Simulation summary

| Crystal | Method | Remark | Formation energy (against Mo(s), HF(g), H2O(g) and H2(g)) [eV] |
|---|---|---|---|
| MoO(OH)F2(ads) on Mo(110) | r2SCAN+rVV10//rev-vdW-DF2 | the same calculation in rev-vdW-DF2 missed its lab check | -4.53 |